Computed values

Task: estimate the r2SCAN + one-dimensional multiphonon theory with HSE06 coupling result for the complex formed by a substitutional tin impurity and a substitutional zinc impurity in diamond cubic silicon (net spin 1 μB at charge -1 and 0 μB at charge -2) (remark: from an extrapolated curve; other routes probably dominate; such values missed their lab check badly, and real capture can be far faster).
Answer: direct multiphonon capture cross-section at 300 K (hole capture at charge -2) 9.4e-23 cm²

Q: What does r2SCAN + one-dimensional multiphonon theory with HSE06 coupling give for Li on Ga's site next to S on N's site in wurtzite GaN (P63mc) (net spin 2 μB at charge +1 and 1 μB at charge 0) (remark: one charge would lose its carrier to a band; from an extrapolated curve; such values missed their lab check badly, and real capture can be far faster)?
A: The direct multiphonon capture cross-section at 300 K (hole capture at charge 0) is 2.8e-16 cm².

Task: estimate the HSE06 + one-dimensional multiphonon theory result for C on O's site next to Sn on Hf's site in monoclinic HfO2 (P21/c) (on the O site with 4 Hf neighbours at a mean 2.20 Å, net spin 1 μB at charge -1 and 0 μB at charge -2) (remark: one charge is never the lowest (negative U); such values missed their lab check badly, and real capture can be far faster).
Answer: direct multiphonon capture cross-section at 300 K (electron capture at charge -1) 4.3e-24 cm², direct multiphonon capture cross-section at 450 K (electron capture at charge -1) 1.2e-22 cm², direct multiphonon capture coefficient at 300 K (electron capture at charge -1) 4e-17 cm³/s and activation energy of the capture cross-section near 300 K (electron capture at charge -1) 0.20 eV

Task: estimate the r2SCAN + one-dimensional multiphonon theory with HSE06 coupling result for the complex formed by a carbon self-interstitial and a hydrogen interstitial defect in 4H-silicon carbide (P6₃mc, hexagonal) (net spin 0 μB at charge +1 and 1 μB at charge 0) (remark: depends on where the coupling is taken; such values missed their lab check badly, and real capture can be far faster).
Answer: direct multiphonon capture cross-section at 300 K (hole capture at charge 0) 9.7e-18 cm²